[a collision-limit estimate on PBE0-D3(BJ)] gas-phase reaction RuO4 → RuO3 + O (remark: not checked against measurements): log10(k∞,max/s⁻¹) at 200 °C = -22.7, log10(k∞,max/s⁻¹) at 300 °C = -15.6, log10(k∞,max/s⁻¹) at 400 °C = -10.6
[a collision-limit estimate on ωB97M-V//PBE0-D3(BJ)] gas-phase reaction GaEt3(SMe2) → GaEt3 + Me2S (remark: not checked against measurements): log10(k∞,max/s⁻¹) at 200 °C = 12.1